strained cells' levels (r²SCAN, without spin-orbit coupling) predicts that Al2CO (space group R-3m) has an electron deformation potential of 4.1 eV. strained cells' levels (r²SCAN, without spin-orbit coupling) gives BeNaSb (space group P6₃/mmc, No. 194) (temperature: 900, bands: hse06, carriers: electrons, doping: 19) an electron deformation potential of 1.8 eV. strained cells' levels (r²SCAN, without spin-orbit coupling) gives Cd2TeSe (space group R3m) an electron deformation potential of 3.7 eV. strained cells' levels (r²SCAN, without spin-orbit coupling) predicts that Cd₂HgTe₃ (space group Cc, No. 9) has an electron deformation potential of 5.4 eV.